Computed values

* cubic TiNbCo<sub>4</sub> [F-43m], V<sub>Ti</sub>[0], supercell of 24 atoms: PBEsol (remark: doubtful) total spin moment per cell 2.433 μ_B, highest spin magnetic moment among all atomic sites 0.418 μ_B
* rhombohedral K<sub>2</sub>HCl [R-3m], K<sub>i</sub>[0], supercell of 28 atoms: LAK (remark: doubtful) total spin moment per cell 0.000 μ_B, highest spin magnetic moment among all atomic sites 0.000 μ_B
* AlBN2 [P3m1], Si substituting for B (site 1 of 4), 25% Si: r2SCAN+D3(BJ)-ATM total spin moment per cell 1 μ_B, highest spin magnetic moment among all atomic sites 0.134 μ_B
* orthorhombic ordered Mg<sub>0.5</sub>Zn<sub>0.5</sub>F<sub>2</sub> [Cmmm], In<sub>Zn</sub>, 1/4 substitution: mBJ (remark: doubtful) total spin moment per cell 1 μ_B